ZnThAsN (No. 129); r2SCAN meta-GGA; calculated band-gap energy 0.67 eV
orthorhombic CaF2 (011); r2SCAN+rVV10; surface energy γ 0.81 J/m² [measured: CaF2 (fluorite, Fm-3m): surface energy 0.45 J/m² (controlled cleavage)]
IrMg2O4 (No. 74); r2SCAN meta-GGA; calculated band-gap energy 0.25 eV
K6Bi2O (C2/c), (20-3) surface; r2SCAN+rVV10; surface energy γ 0.35 J/m²